Simulation summary

compound	space group	system	method	shortest interatomic distance d(Mg–F) at the highest stress for pairs that were neighbours before straining [angstrom]	d_max(Mg–F) at peak stress over pairs that are neighbors at zero strain [angstrom]
MgF2	#136	rutile-type structure, in shear on (110) along [001], other stresses relaxed	r2SCAN meta-GGA	1.9	2.13